Q: What does DFT-PBEsol give for NiP₃Si₂ (Cm)?
A: The formation energy per atom is -0.3 eV atom⁻¹.

Q: What does r2SCAN+rVV10 give for C₈H₂₈F₆N₂O₄V₂ (P-1) (pressure: 2 GPa)?
A: The highest spin magnetic moment among all atomic sites is 1.033 μB.